Calculated properties

Crystal & Space group & Functional & Remark & Formation energy [eV per atom] \\
\hline
monoclinic BeZnCdTe$_{3}$ & Cc, No. 9 & DFT-HSE06 & - & -0.55 \\
orthorhombic Ta$_{2}$HfMoP$_{4}$ & Pmm2, No. 25 & DFT-PBEsol & - & -1.00 \\
VZn3 & Fm-3m & DFT-HSE06 & - & -0.06 \\
orthorhombic NbRu$_{5}$ & Cmmm, No. 65 & MACE-MPA-0 (machine-learned potential) & - & -0.03 \\
monoclinic Sr$_{2}$Li$_{2}$HfSe$_{5}$ & C2/m, No. 12 & WC & doubtful: it includes the strain energy of another functional's geometry & -1.60 \\
LiNbSe3 & R3c & DFT (LDA) & doubtful: it includes the strain energy of another functional's geometry & -0.77 \\
rhombohedral ScCu$_{2}$Ga$_{4}$ & R-3m, No. 166 & DFT-PBEsol & - & -0.33 \\
trigonal Nb$_{2}$W$_{4}$Mo$_{3}$ & P-3m1, No. 164 & TM & doubtful: it includes the strain energy of another functional's geometry & -0.05 \\